Calculated properties

formula; case; functional; remark; energy of the transition state less that on the clean surface, both relative to the gas [eV]
the reaction MoH2Cp2* → MoH2(Cp)* + (Cp)* on Si-terminated tetragonal MoSi2(112) precovered with 19.4 Mo per nm²; 1.65 nm² cell; RPBE//rev-vdW-DF2; "the surface itself rearranges; the clean surface's value is doubtful; DFT didn't follow the whole path"; -2.68
SiHCl3* → SiHCl2* + Cl* on F-precovered, Si-terminated NbSi2(10-12) (11.7 F/nm²); surface cell area 1.53 nm²; optB88-vdW//rev-vdW-DF2; "the same calculation in rev-vdW-DF2 missed its lab check on clean surfaces' barriers; the layer has a lower arrangement that the search missed; the barrier may be too high, as the path starts above the reactants' lowest state; the surface itself rearranges; counts from the reactant's rearranged layer; the top may be too high, as its layer is in a higher form than the reactant's; may include a further rebuilding of the surface; the clean surface's value is doubtful"; 1.41